Computed values

| Formula | Space group | Method | Remark | Lowest photon energy with direct absorption coefficient α_dir ≥ 1 μm⁻¹ [eV] | Computed E_onset − E_g [eV] | Lowest photon energy with direct absorption coefficient α_dir ≥ 10 μm⁻¹ [eV] | Direct-transition absorption coefficient α(589 nm) [per μm] | Ideal PCE at 0.5 μm absorber thickness (direct transitions only) [%] |
|---|---|---|---|---|---|---|---|---|
| CsGeH3 | Pnma | r2SCAN shifted to the HSE06 gap | - | 3.50 | 0.09 | 3.86 | 0.00 | 1.2 |
| Ca2O8Ti3 | C2/m | r2SCAN shifted to the HSE06 gap | - | 4.66 | 0.24 | 4.83 | 0.00 | 0.0 |
| C16H18ClNO2 | P2_1 | r2SCAN+rVV10 shifted to the HSE06 gap | - | 5.25 | 0.00 | 5.33 | 0.00 | 0.0 |
| BH2MnO6P | P3_221 | r2SCAN+U shifted to the HSE06 gap | - | 6.55 | 0.69 | 8.24 | 0.00 | 0.0 |
| CoLa2O10Ti3 | I-4m2 | r2SCAN+U shifted to the HSE06 gap | - | 3.97 | 0.75 | 4.56 | 0.00 | 0.2 |
| SrAlTaO5 | C2/c | r2SCAN shifted to the HSE06 gap | - | 5.78 | 0.26 | 6.06 | 0.00 | 0.0 |
| Ho2(CO3)(OH)4 | P2_1/c | r2SCAN+rVV10 shifted to the HSE06 gap | 4f levels left out | 7.13 | 0.15 | 7.73 | 0.00 | 0.0 |
| K3O6Sc2Tl | C2/m | r2SCAN shifted to the HSE06 gap | - | 3.95 | 0.23 | 4.23 | 0.00 | 0.1 |
| Br6GdY | C2 | r2SCAN+rVV10 shifted to the HSE06 gap | - | 4.87 | 0.23 | 5.73 | 0.00 | 0.0 |
| C6H10N4O4 | P-1 | r2SCAN+rVV10 shifted to the HSE06 gap | - | 5.71 | 0.67 | 6.30 | 0.00 | 0.0 |
| RbK3Cd2H8 | P-3m1 | r2SCAN shifted to the HSE06 gap | - | 4.15 | 0.01 | 4.86 | 0.00 | 0.0 |
| distrontium cerate | Pbam | r2SCAN shifted to the HSE06 gap | - | 4.28 | 0.10 | 4.90 | 0.00 | 0.0 |
| C13H13ClFNO6 | P2_1 | r2SCAN+rVV10 shifted to the HSE06 gap | - | 3.95 | 0.01 | 5.62 | 0.00 | 0.0 |
| C18H20Cl6N2O2Pt | P-1 | r2SCAN+rVV10 shifted to the HSE06 gap | - | 3.55 | 0.20 | 3.89 | 0.00 | 1.1 |
| C26H10F8 | P-1 | r2SCAN+rVV10 shifted to the HSE06 gap | - | 3.19 | 0.02 | 3.19 | 0.00 | 2.8 |
| SrPuO2(TeO3)2 | C2/m | r2SCAN+rVV10 shifted to the HSE06 gap | - | 3.02 | 0.05 | 4.01 | 0.00 | 3.5 |
| Br6Na2ScTl | R3 | r2SCAN+rVV10 shifted to the HSE06 gap | - | 4.08 | 0.10 | 4.10 | 0.00 | 0.0 |
| F6MnPt | R-3 | r2SCAN+U shifted to the HSE06 gap | - | 3.49 | 0.01 | 3.54 | 0.00 | 1.3 |
| At2FrK | R-3m | r2SCAN+rVV10 shifted to the HSE06 gap | - | 3.80 | 0.03 | 4.69 | 0.00 | 0.3 |
| NdSb5O12 | R-3m | r2SCAN shifted to the HSE06 gap | 4f levels left out | 4.93 | 0.25 | 4.93 | 0.00 | 0.0 |
| Na2SnGeO4 | Pmn21 | r2SCAN shifted to the HSE06 gap | - | 3.90 | 0.07 | 4.09 | 0.00 | 0.1 |
| gadolinium oxyorthosilicate | C2/c | r2SCAN shifted to the HSE06 gap | - | 6.35 | 0.04 | 6.65 | 0.00 | 0.0 |
| Al2(SeO3)3·6H2O | P-62c | r2SCAN+rVV10 shifted to the HSE06 gap | - | 6.45 | 0.04 | 6.79 | 0.00 | 0.0 |
| C20H40N4P2 | P-1 | r2SCAN+rVV10 shifted to the HSE06 gap | - | 3.79 | 0.01 | 3.84 | 0.00 | 0.3 |
| AgCoF6Ir | P-31c | r2SCAN+U shifted to the HSE06 gap | - | 4.27 | 0.45 | 5.22 | 0.00 | 0.0 |
| Cl7GaPb3 | C2/m | r2SCAN shifted to the HSE06 gap + SOC | - | 3.84 | 0.29 | 3.89 | 0.00 | 0.2 |
| Cl5FeRb3 | I422 | r2SCAN+U+rVV10 shifted to the HSE06 gap | - | 3.95 | 0.27 | 5.79 | 0.00 | 0.0 |
| Zr(Se2O5)(SeO4) | Cc | r2SCAN shifted to the HSE06 gap | - | 4.98 | 0.05 | 5.22 | 0.00 | 0.0 |
| CCl3F3Si | C2/m | r2SCAN+rVV10 shifted to the HSE06 gap | - | 7.87 | 0.15 | 8.07 | 0.00 | 0.0 |
| F6NiTl | P-1 | r2SCAN+U shifted to the HSE06 gap | - | 3.09 | 0.31 | 3.16 | 0.00 | 2.5 |
| Cs2PuO2F4 | C2/m | r2SCAN shifted to the HSE06 gap | - | 5.74 | 1.77 | 5.84 | 0.00 | 0.0 |
| BrInO3Te | P2_1/c | r2SCAN+rVV10 shifted to the HSE06 gap | - | 4.31 | 0.12 | 4.68 | 0.00 | 0.0 |